Computed values

Within r2SCAN meta-GGA, Hg<sub>3</sub>Au<sub>2</sub>Ir<sub>3</sub>Te<sub>6</sub> (Cmcm) is found to have a G-modulus of 27 GPa and a modulus of elasticity in tension of 73 GPa.

NbGaAl<sub>2</sub> (I4/mmm) was studied in r2SCAN meta-GGA, where its G-modulus equals 111 GPa and its modulus of elasticity in tension equals 263 GPa.

Within r2SCAN meta-GGA, CrHf<sub>2</sub>N<sub>4</sub> (R3m) is found to have a G-modulus of 100 GPa and a modulus of elasticity in tension of 260 GPa.

Within r2SCAN+rVV10, Bi<sub>2</sub>S (P-3m1) is found to have a G-modulus of 18 GPa and a modulus of elasticity in tension of 46 GPa.